First-principles data

O1 Ta6 [#12]; r2SCAN; smallest first-neighbour distance of tantalum: 2.055 Å; longest Ta bond length in the first coordination shell: 2.260 Å
Sr2TaNbF14 [Pm]; r2SCAN; smallest first-neighbour distance of tantalum: 1.915 Å; longest Ta bond length in the first coordination shell: 2.011 Å